BiLiTe2 in R-3m, No. 166 was studied in r²SCAN, where its electronic contribution to the dielectric constant from r2SCAN equals 14.35.